DFT results

compound	symmetry	case	method	result
alpha-quartz SiO2	P3221, No. 154	F_O, charge -1, C1 symmetry, atom: the defect's F, with 1 Si as neighbours	r2SCAN	on-site force constant along the stiffest axis (all other atoms fixed) 19.7 eV/Å²; on-site force constant along the intermediate principal axis (all other atoms fixed) 5.56 eV/Å²; on-site force constant along the softest direction (all other atoms fixed) 4.90 eV/Å²
diamond cubic Si	Fd-3m	Ge on Si's site next to interstitial C, charge 0, Cs symmetry, atom: the defect's C, with 3 Si as neighbours	r2SCAN	on-site force constant along the stiffest axis (all other atoms fixed) 33.5 eV/Å²; on-site force constant along the intermediate principal axis (all other atoms fixed) 29.8 eV/Å²; on-site force constant along the softest direction (all other atoms fixed) 1.63 eV/Å²
4H-SiC	-	Cl_C–H_i, 4H polytype, charge -1, C1 but nearly Cs symmetry, atom: the defect's H, with 4 Si as neighbours	r2SCAN	on-site force constant along the stiffest axis (all other atoms fixed) 17.3 eV/Å²; on-site force constant along the intermediate principal axis (all other atoms fixed) 7.19 eV/Å²; on-site force constant along the softest direction (all other atoms fixed) 7.08 eV/Å²; decrease in harmonic zero-point energy on replacing hydrogen with deuterium 89 meV
m-HfO2	-	Sr_Hf–H_i, charge -1, C1 symmetry, atom: the defect's H, with 1 O, 1 Hf and 1 Sr as neighbours	r2SCAN	on-site force constant along the stiffest axis (all other atoms fixed) 45.6 eV/Å²; on-site force constant along the intermediate principal axis (all other atoms fixed) 2.67 eV/Å²; on-site force constant along the softest direction (all other atoms fixed) 1.53 eV/Å²; decrease in harmonic zero-point energy on replacing hydrogen with deuterium 88 meV